AlH2(Me-amd) adsorbed on Al/Cu-terminated η2-CuAl(001) (axes b < c < a), Me-amd: N,N'-dimethylacetamidinate by optB88-vdW//rev-vdW-DF2 (remark: the same calculation in rev-vdW-DF2 missed its lab check) -> adsorption energy, with more negative values meaning stronger binding -2.49 eV, reaction energy to form it from solid aluminum and gaseous CH<sub>4</sub>, NH<sub>3</sub> and H<sub>2</sub> 1.34 eV
alpha-GaN, F<sub>i</sub>–H<sub>i</sub> center, net spin 1 μB at charge +1 and 0 μB at charge 0, in a metastable form at charge 0 by HSE06 (remark: the same atoms are lower as another defect; from an extrapolated curve; such barriers missed their lab check, and real ones can be far lower) -> ΔE<sub>b</sub> for e⁻ capture (Marcus), initial charge state +1 0.17 eV, classical thermal barrier for hole capture from the 1D configuration-coordinate model, starting charge state 0 0.51 eV, E<sub>b</sub> (Marcus), hole capture, q = 0 0.31 eV
zircon (ZrSiO<sub>4</sub>), Al<sub>Si</sub>–P<sub>Si</sub> center, charge +1, spin 1/2, about Cs symmetry, nucleus: O with 1 Al at 1.81 Å and 2 Zr at 2.23 to 2.34 Å, with the most spin by HSE06 -> ¹⁷O principal hyperfine coupling constant (smallest in magnitude) 77.6 MHz, intermediate-magnitude principal value of the ¹⁷O hyperfine tensor 79.7 MHz, ¹⁷O A-tensor eigenvalue of largest magnitude -299 MHz, core spin-polarisation contribution to A<sub>iso</sub>(¹⁷O) 106 MHz
HfO<sub>2</sub> (P4<sub>2</sub>/nmc), point defect Li<sub>Hf</sub> by HSE06 (remark: not converged with the cell's size) -> zero-phonon line energy E<sub>ZPL</sub> for capture of an electron by the defect with charge +2 5.41 eV, relaxation energy E<sub>rel</sub> (electron capture, initial charge +2) 2.57 eV, PL band maximum ħω_max for radiative capture of a CBM electron in charge state +2 2.84 eV, full width at half maximum of the emission band at 300 K for electron capture at charge +2 1.08 eV